LDA (VWN) run on ordered InSe0.5S0.5 (P-6m2) finished: mean electron effective mass = 0.07 m_e
PBE run on BiAlO3 (I4/mcm), same cell size and shape as InAlO3 finished: mean electron effective mass = 0.24 m_e
PBEsol run on MgZn2Te3 (P-4m2), [100]–[001] shear strain: +6.75% finished: mean electron effective mass = 0.11 m_e
PBEsol run on β-quartz SiO2, ε = -3.6% along [1-100], all other strain components zero finished: mean electron effective mass = 0.53 m_e; vs expt.: SiO2 (amorphous): electron mass 0.5 m_e (film, tunnelling effective mass, thermally grown thin oxide, Fowler-Nordheim tunnelling)
GLLB-SC run on Ga3AlPAs3 (Amm2), -1.6% uniaxial strain along [010] finished: mean electron effective mass = 0.08 m_e
PBE run on monoclinic WO3 (P21/c), [100]–[010] shear strain: +1.8% (remark: doubtful: the cell may not be fully relaxed) finished: mean electron effective mass = 0.39 m_e; vs expt.: unstrained WO3 (P21/c): electron mass 0.9 m_e (298 K, approximate value)
LAK run on Sn2HfZrO6 (P4/mmm) (remark: doubtful) finished: mean electron effective mass = 0.29 m_e
PBE+D3(BJ) run on BaSrF2Cl2 (Imma) finished: mean electron effective mass = 0.56 m_e
PBEsol run on GeSi5C6 (P3m1), +1.5% uniaxial strain along [11-20] finished: mean electron effective mass = 0.42 m_e
rev-vdW-DF2 run on Al8Te2Se3S3 (Cm), (100) biaxial strain, ε∥ = -2.25%, ε⊥ = 0 finished: mean electron effective mass = 0.44 m_e
PBEsol run on Cu2Se (Pn-3m) (remark: doubtful) finished: mean electron effective mass = 0.35 m_e
PBEsol run on K2Zn6O7 (P42/mnm), (001) biaxial strain, ε∥ = -2.4%, ε⊥ = 0 finished: mean electron effective mass = 0.25 m_e
PBE run on MgO (Fm-3m) finished: mean electron effective mass = 0.34 m_e
GFN1-xTB (tight binding) run on 6H-SiC, -2% isotropic strain within the (0001) plane finished: mean electron effective mass = 0.61 m_e; vs expt.: unstrained SiC (6H, P63mc): electron mass 0.61 m_e
revPBE run on Bi2Te3, isolated sheet finished: mean electron effective mass = 0.10 m_e
PBE run on CdZnTe2 (R3m), +2% uniaxial strain along [11-20], other dimensions held finished: mean electron effective mass = 0.06 m_e
PBEsol run on BiScAl2O6 (I-42m), external pressure of 4 GPa finished: mean electron effective mass = 0.30 m_e
PBEsol run on LaYIn2O6 (P3m1) finished: mean electron effective mass = 0.32 m_e
r2SCAN run on Ga4TeSeS2 (Ama2) finished: mean electron effective mass = 0.46 m_e
PBE run on Pb3HfSn2O9 (Cmmm) finished: mean electron effective mass = 0.37 m_e
PBE run on RbAgBr2 (P-3m1) finished: mean electron effective mass = 0.31 m_e
PBE run on GeSi2O6 (C222) finished: mean electron effective mass = 0.54 m_e
PBE run on bixbyite Al2O3 finished: mean electron effective mass = 0.37 m_e
LDA run on Na6O2BrI (P4/mmm) finished: mean electron effective mass = 0.27 m_e
r2SCAN run on GeSi2N4 (Imma) finished: mean electron effective mass = 0.32 m_e
r2SCAN run on GeSiO4 (P321), at 6 GPa finished: mean electron effective mass = 0.54 m_e
r²SCAN+rVV10 run on InS (C2/m) finished: mean electron effective mass = 0.31 m_e; vs expt.: InS (orthorhombic, Pnnm): electron mass 0.4 m_e
SCAN run on Sc4Al3N7 (R3m) finished: mean electron effective mass = 0.40 m_e
PBE+D3(BJ) run on Zr2Sn2S7Se (P3m1), external pressure of 0.5 GPa finished: mean electron effective mass = 0.62 m_e
WC run on ordered Ta0.5Nb0.5N (C2) (remark: doubtful) finished: mean electron effective mass = 0.48 m_e
r2SCAN run on calcite-type CdCO3, +1.5% isotropic strain within the (10-10) plane finished: mean electron effective mass = 0.57 m_e
PBE+D3(BJ) run on LaScTe3 (P3m1) finished: mean electron effective mass = 1.73 m_e